Calculated properties

| compound | symmetry | functional | ΔE_f [eV atom⁻¹] |
|---|---|---|---|
| orthorhombic GaNbTe3 | No. 36 | r²SCAN+rVV10 | -0.5 |
| trigonal C2PtRb2 | No. 164 | r²SCAN+rVV10 | -0.1 |
| trigonal GaIr4Mn | No. 164 | r²SCAN | -0.2 |
| Ni12Ga7GeAs4 | P-6m2 | r²SCAN | -0.3 |
| triclinic K2O7Se2 | No. 1 | r²SCAN | -1.2 |
| monoclinic CFe2Ho2Si2 | No. 12 | r²SCAN | -0.6 |
| Al2NbVTe6 | P-1 | r²SCAN+rVV10 | -0.4 |
| GeNbO | C2/m | r²SCAN | -1.3 |